First-principles data

1. an O vacancy with added NH near the interface of amorphous SiO2 on amorphous InGaZnO4, 1.3 Å into the amorphous InGaZnO4 from interface 1: HISS (remark: one site in one model; a metastable level in HSE06; includes a wider rearrangement of the stack; the same calculation in HSE06 missed its lab check) (+1/0) charge transition level above the a-InGaZnO4 VBM 1.47 eV
2. extra O atom at an interstitial site near the amorphous HfO2/amorphous InGaZnO4 interface, 0.5 Å into the amorphous HfO2 from interface 1, bonded to 1 O + 1 Zn at charge +2, bonded to 1 Hf + 1 In + 1 Zn at charge -2: TASK (remark: one site in one model; one charge is only metastable; the glass itself may hold the carrier; a broken-symmetry spin state; its depth differs with its charge; the same calculation in HSE06 missed its lab check) (+2/+1) charge transition level above the a-InGaZnO4 VBM -0.22 eV